InNiCoSb (P2₁, No. 4) by r²SCAN-L => average DOS within approximately ±0.2 eV of the Fermi level 0.591 states/eV per atom
SrAu2Cu (R-3m), (11-20) surface, 11.1 Å film by r²SCAN+SOC (remark: doubtful: it includes the strain energy of another functional's geometry) => surface energy per unit area 0.91 J m-2